Crystal	Symmetry	System	Method	Remark	Surface energy [J/m2]
Sn₂Ge₃S₂Se₃(010) surface	Cm	4.0 Å film	HSE06 hybrid DFT	doubtful: it includes the strain energy of another functional's geometry	0.03
La₂NiAgZn(001) surface	P2₁/m	6.9 Å film	HSE06 hybrid DFT	doubtful: it includes the strain energy of another functional's geometry	0.72
VCo₂Si₃(112̄0) surface	R3m	7.5 Å film	PET-OMat-S (machine-learned potential)	-	2.04
Pd₃Te₂(100) surface	Cmcm	3.9 Å film	GGA-PBEsol	-	0.49
RaMg₂S₃(010) surface	Immm	13.0 Å film	GGA-PBEsol	-	0.49
magnesium sesquicarbide (Mg₂C₃)	C2/m	(010) face, 11.6 Å film	DFT-LDA	doubtful: it includes the strain energy of another functional's geometry	0.90
Ti₂NbGe₆(001) surface	C222	20.2 Å film	HSE06 hybrid DFT	doubtful: it includes the strain energy of another functional's geometry	1.82
CsCoF₃(112̄0) surface	P6₃/mmc	6.2 Å film	r2SCAN+rVV10	-	0.30